Computed values

With transition-state theory on r2SCAN+rVV10, we obtain for the reaction Ru(tmm)(CO)3 → Ru(tmm)(CO)2* + CO* (Ru(tmm)(CO)3 = tricarbonyl(trimethylenemethane)ruthenium) at a full inhibitor layer of butyl(dimethylamino)dimethylsilane (bound by SiMe2(nBu)(NMe2) → SiC8H20N* + ½ H2; 1.9 per nm²) on clean Ru(0001) surface (1.57 nm² slab cell, gas phase at 10 Pa) (remark: not checked against measurements; from a constrained structure, not a true saddle; the inhibitors move aside, over an unknown barrier; the rate leaves out the wait in a deeper state, so may be far too fast; the top may be a constrained point on the way into the layer; with estimated vibrations) an E$_{a}$(from adsorbed state, 250 °C) in the Arrhenius rate law of 0.28 eV, a log₁₀ of the Arrhenius prefactor for the surface reaction starting from the adsorbed state, in s⁻¹, at 250 °C of 12.1, a log10 of the surface reaction rate constant relative to the adsorbed state, k in s⁻¹, T = 250 °C of 9.4, a common logarithm of the rate coefficient for the reverse process (per second) at 250 °C of -22.3 and a log10 of the reaction probability at 250 °C of -6.3.

Calculations on the reaction O-H* + SiMe2(nOct)(NMe2) → O-SiMe2(nOct)* + HNMe2 (SiMe2(nOct)(NMe2) = (dimethylamino)dimethyl(octyl)silane) on a-HfO$_{2}$ with a surface OH coverage of 6.7 per nm² (2.39 nm² slab cell, gas phase at 10 Pa) with transition-state theory on HSE06-D3(BJ)//r2SCAN+rVV10 (remark: r2SCAN+rVV10 missed its lab check on sticking probabilities; a lower path may exist; includes a rearrangement of the surface; one patch of a glass that a learned potential made) yield an E$_{a}$(from adsorbed state, 250 °C) in the Arrhenius rate law of 1.83 eV and a log10 of the surface reaction rate constant relative to the adsorbed state, k in s⁻¹, T = 250 °C of -7.5.

With transition-state theory on r2SCAN+rVV10, we obtain for the reaction HfCl4 → HfCl3* + Cl* at a full inhibitor layer of (dimethylamino)trimethylsilane (bound by SiMe3(NMe2) → SiC5H14N* + H*; 2.7 per nm²) on bare Si-Co-Si-terminated CoSi$_{2}$(111) surface (1.10 nm² slab cell, gas phase at 10 Pa) (remark: not checked against measurements; a surface atom is drawn up, over an unknown barrier; from a constrained structure, not a true saddle; the top may be a constrained point on the way into the layer; with estimated vibrations) an E$_{a}$(from adsorbed state, 250 °C) in the Arrhenius rate law of 1.51 eV, a log₁₀ of the Arrhenius prefactor for the surface reaction starting from the adsorbed state, in s⁻¹, at 250 °C of 12.1, a log10 of the surface reaction rate constant relative to the adsorbed state, k in s⁻¹, T = 250 °C of -2.5, a common logarithm of the rate coefficient for the reverse process (per second) at 250 °C of 0.4 and a log10 of the forward rate per site in s⁻¹ at 250 °C, ignoring the reverse reaction of -12.4.

Calculations on the reaction HfCpCl3 → C5H4Cl3Hf* + H* (by C-H scission; HfCpCl3 = trichloro(cyclopentadienyl)hafnium) at a full inhibitor layer of aniline (bound by aniline → C6H6N* + ½ H2; 2.7 per nm²) on clean W(110) surface (1.48 nm² slab cell, gas phase at 10 Pa) with transition-state theory on r2SCAN+rVV10 (remark: not checked against measurements; with estimated vibrations) yield an E$_{a}$(from adsorbed state, 250 °C) in the Arrhenius rate law of 1.38 eV, a log₁₀ of the Arrhenius prefactor for the surface reaction starting from the adsorbed state, in s⁻¹, at 250 °C of 12.2, a log10 of the surface reaction rate constant relative to the adsorbed state, k in s⁻¹, T = 250 °C of -1.1, a common logarithm of the rate coefficient for the reverse process (per second) at 250 °C of 4.8 and a log10 of the reaction probability at 250 °C of -12.5.

Calculations on the reaction O-H* + Ru(EtCp)(dmpd) → O-Ru(EtCp)* + Hdmpd (Ru(EtCp)(dmpd) = (2,4-dimethylpentadienyl)(ethylcyclopentadienyl)ruthenium) on m-ZrO$_{2}$($\bar{1}$11) hydroxylated with 4.5 bridging OH nm⁻² (1.33 nm² slab cell, gas phase at 10 Pa) with transition-state theory on HSE06-D3(BJ)//r2SCAN+rVV10 (remark: r2SCAN+rVV10 missed its lab check on sticking probabilities) yield an E$_{a}$(from adsorbed state, 250 °C) in the Arrhenius rate law of 1.42 eV, a log10 of the surface reaction rate constant relative to the adsorbed state, k in s⁻¹, T = 250 °C of 0.5, a common logarithm of the rate coefficient for the reverse process (per second) at 250 °C of 7.2 and a log10 of the reaction probability at 250 °C of -6.7.

With transition-state theory on rev-vdW-DF2//r2SCAN+rVV10, we obtain for the reaction O-H* + Hf(NMe2)4 → O-Hf(NMe2)3* + HNMe2 (Hf(NMe2)4 = tetrakis(dimethylamido)hafnium) at a full inhibitor layer of acetylacetone (enol) (bound by Hacac + OH* → C5H7O2* + H2O; 2.5 per nm²), less one molecule per cell, on non-crystalline RuO$_{2}$ skin on Ru(0001) carrying 3.8 OH groups per nm² (native oxide of ruthenium, modelled) (1.57 nm² slab cell, gas phase at 10 Pa) (remark: not checked against measurements; an unconfirmed saddle; its electronic state is in doubt; one patch of a glass that a learned potential made; other bonds change too; with estimated vibrations) an E$_{a}$(from adsorbed state, 250 °C) in the Arrhenius rate law of 0.23 eV, a log10 of the surface reaction rate constant relative to the adsorbed state, k in s⁻¹, T = 250 °C of 7.8, a common logarithm of the rate coefficient for the reverse process (per second) at 250 °C of 1.6 and a log10 of the reaction probability at 250 °C of -0.2.

Calculations on the reaction Si-H* + Hf(MeCp)2Me(OMe) → Si-OMe* + HfH(MeCp)2Me (Hf(MeCp)2Me(OMe) = methoxo(methyl)bis(methylcyclopentadienyl)hafnium) on α-cristobalite SiO2(101) with 4.9 Si-H per nm² (1.63 nm² cell, gas at 10 Pa) with transition-state theory on ωB97M-V//r2SCAN+rVV10 (remark: r2SCAN+rVV10 missed its lab check on sticking probabilities; a lower path may exist) yield an E$_{a}$(from adsorbed state, 250 °C) in the Arrhenius rate law of 1.07 eV, a log10 of the surface reaction rate constant relative to the adsorbed state, k in s⁻¹, T = 250 °C of -0.3, a common logarithm of the rate coefficient for the reverse process (per second) at 250 °C of 2.5 and a log10 of the reaction probability at 250 °C of -12.6.

With transition-state theory on r2SCAN+rVV10, we obtain for the reaction Ru(EtCp)2 → C14H17Ru* + H* (by C-H scission; Ru(EtCp)2 = bis(ethylcyclopentadienyl)ruthenium) at a full inhibitor layer of butanethiol (bound by BuSH → C4H9S* + ½ H2; 7.0 per nm²), less one molecule per cell, on clean Rh(111) surface (0.99 nm² slab cell, gas phase at 10 Pa) (remark: not checked against measurements; a higher saddle may lie on the way; r2SCAN+rVV10's magnetism here may be an artefact; the reference layer relaxed to a lower form; with estimated vibrations) an E$_{a}$(from adsorbed state, 250 °C) in the Arrhenius rate law of 3.46 eV, a log₁₀ of the Arrhenius prefactor for the surface reaction starting from the adsorbed state, in s⁻¹, at 250 °C of 13.0, a log10 of the surface reaction rate constant relative to the adsorbed state, k in s⁻¹, T = 250 °C of -20.3, a common logarithm of the rate coefficient for the reverse process (per second) at 250 °C of 9.6 and a log10 of the reaction probability at 250 °C of -32.7.

Calculations on the reaction N-H* + Cu(hfac)2 → N-Cu(hfac)* + Hhfac (Cu(hfac)2 = bis(hexafluoroacetylacetonato)copper) on a-Si$_{3}$N$_{4}$ with 4.3 NH$_{2}$/nm² and 4.3 NH/nm² (2.33 nm² slab cell, gas phase at 10 Pa) with transition-state theory on HSE06-D3(BJ)//r2SCAN+rVV10 (remark: r2SCAN+rVV10 missed its lab check on sticking probabilities; a lower, reacted state exists; an unconfirmed saddle; its edge-sharing tetrahedra may be unusually reactive; one patch of a glass that a learned potential made; the saddle may be that of another motion; the slab has a lower form; with estimated vibrations) yield an E$_{a}$(from adsorbed state, 250 °C) in the Arrhenius rate law of 1.51 eV, a log10 of the surface reaction rate constant relative to the adsorbed state, k in s⁻¹, T = 250 °C of -1.8, a common logarithm of the rate coefficient for the reverse process (per second) at 250 °C of 9.4 and a log10 of the reaction probability at 250 °C of -6.2.

Calculations on the reaction C12H28NSi* + H2 → SiMe2(nOct)(NMe2) + H* at a full inhibitor layer of (dimethylamino)dimethyl(octyl)silane (bound by SiMe2(nOct)(NMe2) → SiC12H28N* + ½ H2; 1.1 per nm²) on bare TiN(100) (1.78 nm² cell, gas at 10 Pa) with transition-state theory on rev-vdW-DF2//r2SCAN+rVV10 (remark: r2SCAN+rVV10 missed its lab check on layers' densities and losses; crowded by its periodic images; the reference surface relaxed to a lower form) yield an E$_{a}$(from adsorbed state, 250 °C) in the Arrhenius rate law of 0.60 eV, a log10 of the surface reaction rate constant relative to the adsorbed state, k in s⁻¹, T = 250 °C of 5.9, a common logarithm of the rate coefficient for the reverse process (per second) at 250 °C of 3.3 and a log10 of the reaction probability at 250 °C of -10.0.

Calculations on the reaction Ru(EtCp)2 → C14H17Ru* + H* (by C-H scission, on the surface's metal atoms; Ru(EtCp)2 = bis(ethylcyclopentadienyl)ruthenium) on clean β-Mo$_{2}$N-type tetragonal W$_{2}$N(001) (1.46 nm² slab cell, gas phase at 10 Pa) with transition-state theory on optB88-vdW//r2SCAN+rVV10 (remark: r2SCAN+rVV10 missed its lab check on sticking probabilities; crowded by its periodic images; its electronic state is in doubt; the adsorbed molecule has a nearly broken bond; the slab has a lower form) yield an E$_{a}$(from adsorbed state, 250 °C) in the Arrhenius rate law of 0.15 eV and a log10 of the surface reaction rate constant relative to the adsorbed state, k in s⁻¹, T = 250 °C of 11.9.

Calculations on the reaction O-H* + MoO2Cl2 → O-MoO2Cl* + HCl at a full inhibitor layer of acetylacetone (enol) (bound by Hacac + OH* → C5H7O2* + H2O; 2.8 per nm²) on (0001) surface of wurtzite CoO bearing 5.7 bridging OH groups per square nanometre, representing cobalt native oxide (1.40 nm² slab cell, gas phase at 10 Pa) with transition-state theory on rev-vdW-DF2//r2SCAN+rVV10 (remark: not checked against measurements; from a constrained structure, not a true saddle; the top may be a constrained point on the way into the layer; the true top may be higher; this method nearly closes the oxide's gap; with estimated vibrations) yield an E$_{a}$(from adsorbed state, 400 °C) in the Arrhenius rate law of 1.69 eV, a log10 of the surface reaction rate constant relative to the adsorbed state, k in s⁻¹, T = 400 °C of -0.3 and a log10 of the reaction probability at 400 °C of -1.3.

With transition-state theory on ωB97M-V//r2SCAN+rVV10, we obtain for the reaction N-H* + Ru(EtCp)2 → N-Ru(EtCp)* + EtCpH (Ru(EtCp)2 = bis(ethylcyclopentadienyl)ruthenium) at a full inhibitor layer of (dimethylamino)trimethylsilane (bound by SiMe3(NMe2) + H* → SiC3H9* + C2H7N; 2.5 per nm²) on amorphous Si$_{2}$N$_{2}$O slab bearing NH$_{2}$ (1.7 nm⁻²), OH (3.4 nm⁻²) and NH (3.4 nm⁻²) (1.18 nm² slab cell, gas phase at 10 Pa) (remark: not checked against measurements; a higher saddle may lie on the way; from a constrained structure, not a true saddle; its edge-sharing tetrahedra may be unusually reactive; one patch of a glass that a learned potential made; the slab has a lower form; with estimated vibrations) an E$_{a}$(from adsorbed state, 250 °C) in the Arrhenius rate law of 3.49 eV, a log10 of the surface reaction rate constant relative to the adsorbed state, k in s⁻¹, T = 250 °C of -20.8, a common logarithm of the rate coefficient for the reverse process (per second) at 250 °C of 11.0 and a log10 of the reaction probability at 250 °C of -32.6.

Calculations on the reaction Mo(C6H6)2 → C12H11Mo* + H* (by C-H scission, and then H2O leaves to the gas, taking the surface's OH with it) on a-MoO$_{3}$ with 4.1 OH/nm² (Mo native oxide model) (1.46 nm² slab cell, gas phase at 10 Pa) with transition-state theory on rev-vdW-DF2//r2SCAN+rVV10 (remark: this method missed its lab check on sticking probabilities; a higher saddle may lie on the way; a lower path may exist; a structure isn't fully relaxed; its electronic state is in doubt; one patch of a glass that a learned potential made; other bonds change too; the path was followed in a higher electronic state) yield an E$_{a}$(from adsorbed state, 250 °C) in the Arrhenius rate law of 1.21 eV, a log10 of the surface reaction rate constant relative to the adsorbed state, k in s⁻¹, T = 250 °C of 3.8, a common logarithm of the rate coefficient for the reverse process (per second) at 250 °C of 9.9 and a log10 of the reaction probability at 250 °C of 0.0.

Calculations on the reaction O-H* + TiCl4 → O-TiCl3* + HCl at a full inhibitor layer of (dimethylamino)trimethylsilane (bound by SiMe3(NMe2) + H* → SiC3H9* + C2H7N; 3.4 per nm²), less one molecule per cell, on a-TiO$_{2}$ with a surface OH coverage of 4.1 per nm² (1.46 nm² slab cell, gas phase at 10 Pa) with transition-state theory on optB88-vdW//r2SCAN+rVV10 (remark: not checked against measurements; one patch of a glass that a learned potential made; with estimated vibrations) yield an E$_{a}$(from adsorbed state, 250 °C) in the Arrhenius rate law of 0.67 eV, a log10 of the surface reaction rate constant relative to the adsorbed state, k in s⁻¹, T = 250 °C of 6.6, a common logarithm of the rate coefficient for the reverse process (per second) at 250 °C of 6.9, a common logarithm of k$_{des}$ in s⁻¹ for the volatile product at 250 °C of 12.7 and a log10 of the reaction probability at 250 °C of -2.4.

Calculations on the reaction [C4H9S]* + MoCl5 → Cl* + [C4H9S]MoCl4 at a full inhibitor layer of butanethiol (bound by BuSH → C4H9S* + ½ H2; 5.0 per nm²) on Mo(110) with a (2×1) overlayer of 0.5 ML O in threefold hollow sites (1.82 nm² slab cell, gas phase at 10 Pa) with transition-state theory on r2SCAN+rVV10 (remark: not checked against measurements; an unconfirmed saddle; each molecule is taken to wait as the bound ion; the adsorbed precursor is ionized, so this holds only at about one per cell; with estimated vibrations) yield an E$_{a}$(from adsorbed state, 400 °C) in the Arrhenius rate law of 1.34 eV, a log₁₀ of the Arrhenius prefactor for the surface reaction starting from the adsorbed state, in s⁻¹, at 400 °C of 12.3 and a log10 of the surface reaction rate constant relative to the adsorbed state, k in s⁻¹, T = 400 °C of 2.3.

Calculations on the reaction MoCl5 → MoCl4* + Cl* on clean Cu(100) surface (1.01 nm² slab cell, gas phase at 10 Pa) with transition-state theory on r2SCAN+rVV10 (remark: this method missed its lab check on sticking probabilities; the saddle may be that of another motion) yield an E$_{a}$(from adsorbed state, 250 °C) in the Arrhenius rate law of 0.25 eV, a log₁₀ of the Arrhenius prefactor for the surface reaction starting from the adsorbed state, in s⁻¹, at 250 °C of 12.9, a log10 of the surface reaction rate constant relative to the adsorbed state, k in s⁻¹, T = 250 °C of 10.5, a common logarithm of the rate coefficient for the reverse process (per second) at 250 °C of 6.2 and a log10 of the forward rate per site in s⁻¹ at 250 °C, ignoring the reverse reaction of 4.1.

With transition-state theory on r2SCAN+rVV10, we obtain for the reaction C5H14NSi* + H2O → SiMe3(NMe2) + OH* at a full inhibitor layer of (dimethylamino)trimethylsilane (bound by SiMe3(NMe2) → SiC5H14N* + ½ H2; 2.0 per nm²) on clean Co(0001) surface (1.47 nm² slab cell, gas phase at 10 Pa) (remark: this method missed its lab check on layers' densities and losses) an E$_{a}$(from adsorbed state, 250 °C) in the Arrhenius rate law of 0.70 eV, a log₁₀ of the Arrhenius prefactor for the surface reaction starting from the adsorbed state, in s⁻¹, at 250 °C of 11.8, a log10 of the surface reaction rate constant relative to the adsorbed state, k in s⁻¹, T = 250 °C of 5.1, a common logarithm of the rate coefficient for the reverse process (per second) at 250 °C of 0.5, an activation energy from the local Arrhenius slope for gaseous product desorption at 250 °C of 0.76 eV and a lg(A/s⁻¹), desorption of the gaseous product, T = 250 °C of 17.4.

Calculations on the reaction Ru(tmm)(CO)3 → Ru(tmm)(CO)2* + CO (Ru(tmm)(CO)3 = tricarbonyl(trimethylenemethane)ruthenium) on hydroxylated rutile SnO2(110), with 4.7 terminal OH and 4.7 bridging OH per nm² (1.29 nm² cell, gas at 10 Pa) with transition-state theory on r2SCAN+rVV10 (remark: this method missed its lab check on sticking probabilities; sensitive to the slab's thickness; with estimated vibrations) yield an E$_{a}$(from adsorbed state, 250 °C) in the Arrhenius rate law of 1.64 eV, a log₁₀ of the Arrhenius prefactor for the surface reaction starting from the adsorbed state, in s⁻¹, at 250 °C of 13.2, a log10 of the surface reaction rate constant relative to the adsorbed state, k in s⁻¹, T = 250 °C of -2.5, a common logarithm of the rate coefficient for the reverse process (per second) at 250 °C of 8.0 and a log10 of the reaction probability at 250 °C of -15.1.

Calculations on the reaction O-H* + MoOCl4 → O-MoOCl3* + HCl on Si$_{0.5}$Ge$_{0.5}$(100) terminated with OH on the Si atom and H on the Ge atom of every dimer, on alternate sides of the row (1.22 nm² slab cell, gas phase at 10 Pa) with transition-state theory on HSE06-D3(BJ)//r2SCAN+rVV10 (remark: r2SCAN+rVV10 missed its lab check on sticking probabilities; an electron probably moves on adsorption; its electronic state is in doubt; one random arrangement of the alloy) yield an E$_{a}$(from adsorbed state, 250 °C) in the Arrhenius rate law of 0.79 eV and a log10 of the surface reaction rate constant relative to the adsorbed state, k in s⁻¹, T = 250 °C of 4.3.

Calculations on the reaction MoO2(acac)* + H2 → MoHO2* + Hacac on amorphous WO3 with 4.1 OH per nm² (a model of tungsten's native oxide), carrying the product of MoO2(acac)2 → MoO2(acac)* + acac* (1.46 nm² slab cell, gas phase at 10 Pa) with transition-state theory on ωB97M-V//r2SCAN+rVV10 (remark: not checked against measurements; one patch of a glass that a learned potential made; the precursor's own reaction is doubtful) yield an E$_{a}$(from adsorbed state, 250 °C) in the Arrhenius rate law of 1.29 eV, a log10 of the surface reaction rate constant relative to the adsorbed state, k in s⁻¹, T = 250 °C of -2.3, a common logarithm of the rate coefficient for the reverse process (per second) at 250 °C of 10.5 and a log10 of the reaction probability at 250 °C of -15.1.

Calculations on the reaction O-H* + Ru(dmbd)(CO)3 → O-Ru(CO)3(dmbd·H)* (Ru(dmbd)(CO)3 = tricarbonyl(2,3-dimethylbutadiene)ruthenium) on 2×1 reconstruction of Si(100) with one OH and one H coadsorbed on each dimer and OH at the same end of every dimer in a row (1.18 nm² slab cell, gas phase at 10 Pa) with transition-state theory on optB88-vdW//r2SCAN+rVV10 (remark: r2SCAN+rVV10 missed its lab check on sticking probabilities; the saddle may be that of another motion) yield an E$_{a}$(from adsorbed state, 250 °C) in the Arrhenius rate law of 1.29 eV, a log10 of the surface reaction rate constant relative to the adsorbed state, k in s⁻¹, T = 250 °C of 0.1, a common logarithm of the rate coefficient for the reverse process (per second) at 250 °C of 3.8 and a log10 of the forward rate per site in s⁻¹ at 250 °C, ignoring the reverse reaction of -6.8.

Calculations on the reaction [C8H17O3P]H* + MoO2Cl2 → [C8H17O3P]MoO2Cl* + HCl at a full inhibitor layer of octylphosphonic acid (bound by OctPO3H2 → OctPO3H2*; 4.5 per nm²) on a-Al$_{2}$O$_{3}$ with a surface OH coverage of 7.2 per nm² (1.11 nm² slab cell, gas phase at 10 Pa) with transition-state theory on optB88-vdW//r2SCAN+rVV10 (remark: not checked against measurements; from a constrained structure, not a true saddle; one patch of a glass that a learned potential made; the constraint may raise the top; the products lie above the transition state; the reference layer relaxed to a lower form; the slab has a lower form; with estimated vibrations) yield an E$_{a}$(from adsorbed state, 400 °C) in the Arrhenius rate law of 1.51 eV, a log10 of the surface reaction rate constant relative to the adsorbed state, k in s⁻¹, T = 400 °C of 1.1 and a log10 of the reaction probability at 400 °C of -12.7.